Simulation summary

Within r2SCAN with independent particles and G0W0's gap, O7Sn4 (P42/m) (gap: G0W0, wavelength: 589, thickness: 500) is found to have an abs. coeff. (589 nm) of 0.00 per μm, a maximum theoretical power conversion efficiency (PCE) of a solar absorber layer 500 nm thick of 4.6 % and a high-frequency dielectric constant ε_∞ in the independent-particle approximation of 4.46.